DFT results

## KZnP (potassium zinc phosphide) (P63/mmc)
DFT-r2SCAN results
conduction-band effective mass: 0.38 m0

## C7H9Cl4Hg2NO (P-1)
r2SCAN+rVV10 results
conduction-band effective mass: 1.20 m0